- sodium orthoantimonate in P-43n, (111)-plane biaxial strain: +1%: r2SCAN harmonic average of the effective mass of holes over crystal directions 3.179 mₑ
- dirhodium phosphide in Fm-3m, with the lattice vectors of Rh₂As: r2SCAN calculated energy band gap 0.00 eV [lab value: unstrained Rh2P (C1, Fm-3m): band gap 0 eV (a metal, no gap)]
- Mn₃S₄ in Fd-3m: PBE (remark: not the ground state) volume 18.5 Å³ per atom
- VZn₂Ge in P4/mmm: LDA net magnetization 0.00 Bohr magnetons per atom